Simulation summary

* AlSiCN (P3m1), -1.5% biaxial strain in the (11-20) plane: PET-OMAD-S+D3(BJ) (machine-learned potential) energy relative to the unstrained cell 6.644 meV/atom, mean in-plane stress, positive in tension -7.025 GPa